Simulation summary

PtNiRuSi6 (Imm2, No. 44) by revPBE -> density of states within about 0.2 eV of the Fermi level 0.243 states/eV per atom
Pb2HgSe3 (Immm, No. 71) by PBE -> formation energy -0.37 eV per atom
AgAlTe2 (Amm2, No. 38), pressure: 0.5 GPa by rev-vdW-DF2 -> density of states within about 0.2 eV of the Fermi level 0.242 states/eV per atom, mean Fermi velocity 9.032 10⁵ m/s
AgSn2AsBr2 (P-6m2, No. 187) by PBEsol -> lowest optical phonon at the zone centre (negative if imaginary) 30.50 cm⁻¹
Er5Ni2Bi (I4/mcm, No. 140) by PBE -> lattice constant a 7.602 Å, lattice constant c 13.47 Å
Pd2CoNi (P-6m2, No. 187) by PBEsol -> mean Fermi velocity 2.558 10⁵ m/s, largest spin moment on one atom 1.943 μB, Drude plasma energy (mean over directions) 5.878 eV, Drude plasma energy (in the basal plane) 6.080 eV, Drude plasma energy (along c) 5.452 eV, resistivity times mean free path, ρλ (mean over directions) 6.656 10⁻¹⁶ Ω m²
ZnSiN2 (R3m, No. 160) by SCAN -> computed smallest direct gap 1.084 eV
Si3C2 (Imm2, No. 44), pressure: 20 GPa by GFN1-xTB (tight binding) -> volume 11.3 Å³ per atom
siderite (FeCO3) (R-3c, No. 167), (11-20) biaxial strain, ε∥ = +2%, ε⊥ = 0 by PBEsol -> density of states within about 0.2 eV of the Fermi level 0.893 states/eV per atom, spin polarisation near the Fermi level -100 %, largest spin moment on one atom 3.389 μB, energy relative to the unstrained cell 5.901 meV/atom, mean in-plane stress, positive in tension 4.689 GPa; vs experiment: unstrained FeCO3 (calcite type, R-3c): ordered moment = 5 μB (for Fe, neutron diffraction)
YF3 (Pm-3m) by PBE -> shear modulus (Hill average) 28.77 GPa, Young's modulus (Hill average) 76.13 GPa, elastic constant C11 190.4 GPa, elastic constant C12 12.27 GPa, elastic constant C44 10.20 GPa
rhombohedral BiAlO3 (R3c), -1% biaxial strain in the (0001) plane by PBEsol -> strain normal to the (0001) plane 0.477 %
Pd3Nb2Se8 (Pbam, No. 55), pressure: 6 GPa by TPSS (remark: doubtful: the gap is so narrow that the bands may be inverted) -> electron effective mass 0.46 electron masses
GeSn2C2 (Imm2, No. 44) by rev-vdW-DF2 -> computed band gap 0.00 eV
VS (P-6m2, No. 187) by PBEsol -> computed band gap 0.00 eV
SnGeSi4 (Cm, No. 8), +1.6% uniaxial deformation along [100] by r2SCAN -> volume 24.7 Å³ per atom
Ti8Si7Ge (P2/m), -1.2% uniaxial strain along [100] by PBE -> longest distance from Si to its first shell of neighbours 2.854 Å, mean transverse strain 0.370 %